formula, symmetry, case, theory, remark, result
NbSi2, P6222, diffusion of interstitial ruthenium, r2SCAN, not checked against measurements, migration barrier (along [001]) 1.71 eV; migration barrier (in all three dimensions) 1.89 eV; solution energy at the highest saddle (against bulk Ru) 4.14 eV
rhombohedral TiBaO3, R3m, substitutional strontium impurity at the titanium site, HSE06, the host's gap is unsure, transition level above valence band (0/-2) 1.06 eV; transition level below conduction band (0/-2) 3.10 eV
Ge, -, "chromium at a substitutional site, at the measured lattice, charge -1, spin 3/2, about C3v symmetry, nucleus: Ge with 4 Ge at 2.42 to 2.45 Å, 4.12 Å from the atom with the most spin, mean of 3 alike", PBEsol on HSE06 geometries, "may be spin-contaminated; sensitive to the k-mesh; rough, as it's sensitive to the k-mesh; the isotropic part lacks core polarization", isotropic ⁷³Ge hyperfine coupling a -10.7 MHz; axial ⁷³Ge hyperfine coupling b (A∥ = a + 2b) -0.14 MHz
a free-standing (001) film of 6 cation layers cut from antipolar orthorhombic (Pbca) HfO2, -, "indexed on a 10.0 × 5.2 × 5.0 Å cell, at +3% biaxial strain, bare", LDA on r²SCAN+rVV10 geometries, not checked against measurements; it may have no barrier to the lower form; only metastable, "surface energy (mean of both faces, relative to the equally strained crystal) 1.89 J/m²; energy relative to the bulk monoclinic (P21/c) phase without strain 700.8 meV per cation; magnitude of the difference between its faces' vacuum levels 0.00 eV"
Si3N4/Al0.25Ga0.75N structure with polar interfaces, -, "N vacancy (charge +3; 3.7 Å into the amorphous Si3N4 from the interface at the N face (000-1) of Al0.25Ga0.75N; nearest its centre are Si at 2.7 Å, N at 2.7 Å and N at 2.8 Å) in a stack", PBEsol on HSE06 geometries, atoms' shifts narrowly missed their lab check; one small model of the interface; includes a wider rearrangement of the stack; atoms move off their sites; a bond of the stack has broken, "initial-state N 1s binding-energy shift caused by the defect (one atom 3.5 Å from the defect's centre, the lower in value of 2 sorts there) 0.78 eV; initial-state N 1s binding-energy shift caused by the defect (one atom 3.5 Å from the defect's centre, the higher in value of 2 sorts there) 1.29 eV; initial-state N 1s binding-energy shift caused by the defect (one atom 3.6 Å from the defect's centre) 0.94 eV; initial-state N 1s binding-energy shift caused by the defect (one atom 3.7 Å from the defect's centre) 0.71 eV"
bare (001) surface of C54-TiSi2, -, "F atom (bonded to Ti of the surface) of reacted CF2 (split into CF (on Si and Ti) and F (on Ti)), coverage = 0.64/nm2", r²SCAN ΔSCF on r²SCAN+rVV10 geometries, "its lab check passed, but had no case like this; the thin slab distorts; the surface is metastable, as it has a lower form; other products may be lower", "core-level F 1s binding energy (from the Fermi level, calibrated to one measured line) 683.78 eV"
4H-SiC, P63mc, "P on C's site next to Sc on Si's site, 4H polytype, charge +1, spin 1/2, on the quasi-cubic site of C and the quasi-cubic site of Si, about Cs symmetry, nucleus: Si with 4 C at 1.87 to 1.89 Å, 4.48 Å from the atom with the most spin, mean of 2 alike", HSE06, the isotropic part lacks core polarization, principal ²⁹Si hyperfine value (smallest in size) -3.34 MHz; principal ²⁹Si hyperfine value (middle in size) -3.71 MHz; principal ²⁹Si hyperfine value (largest in size) -11.1 MHz
amorphous InGaZnO4 with a surface OH density of 6.9 nm⁻², -, "band of the In-O stretch of OH bonded to Ga and In (mixed with the bend of OH bonded to Ga and In; one mode per cell) at the reacting site before the step O-H* + O-AlCl2* → (O)2AlCl* + HCl (earlier: AlCl3 monomer binds at O-H and loses Cl as HCl), computational cell 1.2 nm² in area", PBEsol, "one small patch, and a learned potential made the glass; other bonds also changed, which the equation doesn't show", mean length of the stretching bonds 2.154 Å
HfZrO4, Pc, "La on Zr's site next to W on Hf's site, polar orthorhombic phase, Hf and Zr in alternate (001) planes, charge -3, spin 1, about C1 symmetry, nucleus: Zr with 7 O at 2.06 to 2.22 Å, 3.46 Å from the atom with the most spin", HSE06, -, net spin on the atom (in its Voronoi cell) 0.008 electrons; net s spin on the atom (in its PAW sphere) 0.003 electrons; net d spin on the atom (in its PAW sphere) 0.005 electrons
splitting of surface-bound SiCl4 into adsorbed SiCl3 and one chlorine adatom on the silicon-terminated (112) face of tetragonal MoSi2 precovered with 5.6 iodine atoms per square nanometer, -, slab area 1.24 × 10⁻¹⁴ cm² per cell, RPBE//rev-vdW-DF2, "the barrier may be too high, as the path starts above the reactants' lowest state; the surface itself rearranges; the layer rearranges into a higher form than its reference, and a lower one may exist; the search may have missed a lower arrangement of the layer", energy of the transition state relative to the gas-phase reactant 3.91 eV
amorphous oxide of Ga and Zn in the atomic ratio 5:1, -, "Ga atom (bonded to 5 O; to 4 O without the defect; 2.47 Å from the defect) at interstitial H (charge -1; as a hydroxyl; nearest metals Zn at 2.5 Å, Ga at 2.5 Å, Ga at 2.5 Å, Ga at 2.6 Å and Ga at 2.8 Å)", HSE06 on r²SCAN geometries, such values missed their lab check; a learned potential made the glass; metals trap two of the electrons; includes a lasting rearrangement of the glass, quadrupole coupling C_Q of ⁷¹Ga 15.4 MHz
reaction SiH2Cl2* → SiHCl2* + H* on Si-terminated CoSi2(111) precovered with 2.7 Me-amd per nm², -, "1.49 nm² cell, Me-amd: N,N'-dimethylacetamidinate", r²SCAN+rVV10//rev-vdW-DF2, the same calculation in rev-vdW-DF2 missed its lab check on clean surfaces' barriers; the layer has a lower arrangement that the search missed; the clean surface's cell may differ in width; the clean surface's value is doubtful; it binds differently on the clean surface, "energy of the transition state less that on the clean surface, both relative to the gas -0.31 eV"
amorphous oxide of In and Zn in the atomic ratio 1:2, -, "Zn atom (bonded to 4 O; 3.87 Å from the defect) at an O vacancy holding two H (charge +2; as one H on metal and a hydroxyl; the missing O was bonded to 1 In and 3 Zn; nearest metals Zn at 1.7 Å, In at 1.9 Å, Zn at 2.2 Å, Zn at 2.7 Å and In at 3.3 Å)", r2SCAN, "not checked against measurements; a learned potential made the glass; without the cell's charged background, about 0.2 eV higher per unit of positive charge; with the core hole its sign may differ", initial-state Zn 1s binding-energy shift (relative to its element's mean in the defect-free film) -0.20 eV; initial-state Zn 1s binding-energy shift (relative to the same atom without the defect) 0.08 eV
w-GaN:Cr with Cr at 25% of cation sites, -, "no applied stress, one SQS realization with cell contents Ga36Cr12N48, uniformly poled (one domain)", HSE06, the same calculation in r2SCAN+rVV10 missed its lab check; an electronic state is unsure, "piezoelectric constant d33,f of a clamped film (along c) 3.85 pm/V"
"OH/H-terminated AlN(10-10) (one OH on each surface Al, one H on each surface N)", -, "band of the bend of OH bonded to Al (mixed with the Al-O stretch of OH bonded to Al; 4 modes per cell) at the reacting site before the step O-H* + MoO2Cl2 → O-MoO2Cl* + HCl, computational cell 0.9 nm² in area", r²SCAN+rVV10, -, harmonic wavenumber (intensity-weighted mean) 831 cm-1; harmonic wavenumber with D in place of H 614 cm-1
c-BN, -, "substitutional sulfur impurity at the nitrogen site paired with hydrogen in an interstitial position, charge +1, spin 1/2, about Cs symmetry, nucleus: N with 4 B at 1.52 to 1.58 Å, 3.92 Å from the atom with the most spin", HSE06, this charge is never the stable one, net p spin on the atom (in its PAW sphere) 0.008 electrons